## indium [P6₃/mmc]
DFT-PBEsol results
lowest ω_opt(Γ) (< 0 if imaginary): 17.09 cm⁻¹

## InGaAlN₃ [P6₃mc]
DFT-PBEsol results
lowest ω_opt(Γ) (< 0 if imaginary): 54.64 cm⁻¹

## TaAl [P4/mmm]
SevenNet-0 (machine-learned potential) results
lowest ω_opt(Γ) (< 0 if imaginary): 244.8 cm⁻¹

## ordered Sn₀.₇₅Si₀.₂₅S₂ [R3̄m]
PET-OMAD-S (machine-learned potential) results
lowest ω_opt(Γ) (< 0 if imaginary): 64.49 cm⁻¹